Calculated properties

Formula, Space group, Case, Method, Calculated lowest direct bandgap [eV]
InAl3N2P2, P3m1, "(11-20) surface, 5.3 Å film", PBEsol, 1.171
(010)-oriented monoclinic Ge2SeTe surface, No. 8, 8.1 Å thick film, PBEsol, 0.706